DFT results

At the r²SCAN+rVV10 level, Sr3Ca3CoCu2Al3 (Cm) shows a volume of 30.4 Å³/atom. At the HSE06 level, Be4CdTe5 (I-4m2, no. 119) shows a volume of 24.6 Å³/atom. At the GGA-PBEsol level, YAlGa (P-6m2, no. 187) (remark: doubtful: it relaxed to a cell whose proportions differ from the given one's by over 8%) shows a volume of 19.9 Å³/atom. According to PET-MAD-S 1.6 (machine-learned potential), BiAlO3 (P4mm, no. 99) (at 10 GPa) has a volume of 10.4 Å³/atom. At the LDA level, C5Si3 (Amm2, no. 38) shows a volume of 9.4 Å³/atom. According to HISS, In3Al2P2Bi3 (R3m, no. 160) has a volume of 29.9 Å³/atom. According to GGA-PBEsol, InAl4Sb4P (Cm, no. 8) has a volume of 28.0 Å³/atom. At the r²SCAN+SOC level, Pb4S3Te (R3m, no. 160) (remark: doubtful: it relaxed to a cell whose proportions differ from the given one's by over 8%) shows a volume of 31.5 Å³/atom.